Crystal	Case	Functional	Remark	Bader charge of the reacting Hf atom in the activated complex [e]	Bader charge of the reacting O atom in the activated complex [e]
HfO₂(1̄11) (monoclinic phase, bare surface)	etch step Cl2(g) → Cl (on 1 Hf and 1 O) + Cl (on 1 Hf), with the surface's Hf-O parted (Cl2 breaking its Cl-Cl bond), 1.31 nm² cell	r2SCAN+rVV10	the saddle covers only a later part of the step	2.65	-0.97